Computed values

Cu4ZrMg (F-43m); WC; enthalpy of formation -0.17 eV atom⁻¹
Al3AgFeMn (I4/mmm); SCAN+rVV10 (remark: doubtful: the cell isn't fully relaxed); enthalpy of formation -0.27 eV atom⁻¹
Ru4Sc2BCSi2 (Amm2); PBEsol; frequency of the lowest Γ-point optical mode (negative values denote imaginary frequencies) 55.02 1/cm
Cu2AgTa (P4/mmm); HISS+SOC; density of electronic states g(E) within roughly 0.2 eV on either side of the Fermi level 0.527 states/eV per atom; Fermi velocity averaged over the Fermi surface 5.217 10⁵ m/s
RbRaF6 (Pm-3); r2SCAN+SOC; average volume per atom 17.4 Å3/atom
CuRuMo4W2 (Pmmm); PET-OMAD-S (machine-learned potential); frequency of the lowest Γ-point optical mode (negative values denote imaginary frequencies) 90.18 1/cm
CuAg (P6_3/mmc); BEEF-vdW; density of electronic states g(E) within roughly 0.2 eV on either side of the Fermi level 0.289 states/eV per atom; Fermi velocity averaged over the Fermi surface 8.565 10⁵ m/s
CoMoNb2 (P4/mmm), uniaxial strain ε = +3.6% along [001]; SevenNet-l3i5 (machine-learned potential); frequency of the lowest Γ-point optical mode (negative values denote imaginary frequencies) -50.11 1/cm
Ga4HgZnAg2Sm2 (C222); r2SCAN; average volume per atom 20.8 Å3/atom
NbNi2Si3 (P-4m2); r2SCAN; computed band gap 0.00 eV
ZnCo4 (I4/m), under 8 GPa; LDA (VWN); net magnetization 1.14 μB per atom
Al3PAsSb (C222), under uniaxial strain of -3% in the [010] direction, other dimensions fixed; evGW0@r2SCAN; computed band gap 1.55 eV
Mg4SrBa3 (Im-3m); PET-OMAD-S (machine-learned potential); B_0 17 GPa
K2RbAgOI2 (I4mm); r2SCAN+D3(BJ) (remark: without LO-TO splitting); top zone-centre optical mode 477 1/cm
HgRb2Se (Fm-3m), with the lattice vectors of Cs2HgSe; GW (G0W0 from HSE06); computed smallest valence-to-conduction band gap at the same k-point 2.848 eV
RhZr2Mg (P4mm), under 1.5 GPa; r2SCAN; unit cell dimension a 3.240 angstrom; lattice constant c 7.383 angstrom; theoretical density 6.635 g cm⁻³; avg. NN distance r_NN 2.840 angstrom; shortest Rh–neighbor distance in the first coordination shell 2.743 angstrom; longest Rh–X distance (X = first-shell neighbor) 2.772 angstrom
Pt2SnS6 (C2/m); rVV10; enthalpy of formation -0.49 eV atom⁻¹
B2PAs (I-42d), uniaxial strain ε = -3% along [110]; r2SCAN+D3(BJ) (remark: doubtful); static ε_r 9.2
SnCs2BrCl3I2 (Fmm2); vdW-DF-C09; average volume per atom 34.4 Å3/atom
CaSrO2 (P4/nmm), superlattice with a 2 + 2 repeat; PBEsol (remark: doubtful); electron effective mass m* 0.51 m_e
Ag2Cd2I3Cl3 (Cm); PBEsol+D3(BJ); average volume per atom 27.2 Å3/atom
CdZn3Sn2O8 (R-3m); PET-OMAD-S (machine-learned potential); frequency of the lowest Γ-point optical mode (negative values denote imaginary frequencies) 82.36 1/cm; orientation-averaged phonon thermal conductivity at 300 K 5.299 W m-1 K-1; lattice contribution to the thermal conductivity normal to the c axis at 300 K 5.080 W m-1 K-1; lattice thermal conductivity in the c direction at 300 K 5.739 W m-1 K-1; lattice thermal conductivity (κ_xx + κ_yy + κ_zz)/3 at 300 K with one isotope per element 5.367 W m-1 K-1
MgCa2Si3 (R-3m); PBEsol; average volume per atom 19.4 Å3/atom
ZnTi4 (I4/mmm); MACE-MPA-0 (machine-learned potential) (remark: without LO-TO splitting); top zone-centre optical mode 249 1/cm